First-principles data

With r2SCAN+SOC, we obtain for a two-dimensional crystal of Mo4NbSSe9 a DOS within ~0.4 eV of EF of 0.380 states/eV per atom.
With LDA, we obtain for Se substituting for S (site 3 of 3) in Ag2GaS3 [Cc] (1 in 24) a DOS within ~0.4 eV of EF of 0.510 states/eV per atom.
Calculations on Ge7Si6Sn3 [Cm] with TM yield a DOS within ~0.4 eV of EF of 0.071 states/eV per atom.
With TM, we obtain for a platinum-for-germanium substitution in Cr3Ge [Pm-3n] (on 1 of 8 sublattice sites) a DOS within ~0.4 eV of EF of 0.779 states/eV per atom.
Calculations on Ni3Ta [Pm-3n] with r2SCAN+SOC yield a DOS within ~0.4 eV of EF of 0.830 states/eV per atom.
Calculations on AlMo2W [Fm-3m] with r2SCAN yield a DOS within ~0.4 eV of EF of 0.810 states/eV per atom.
With rVV10, we obtain for Pt2Se3Te [P21/m] a DOS within ~0.4 eV of EF of 0.348 states/eV per atom.
With HSEsol, we obtain for an yttrium-for-niobium substitution in A15 niobium-tin [Pm-3n] (on 1 of 24 sublattice sites) a DOS within ~0.4 eV of EF of 0.819 states/eV per atom.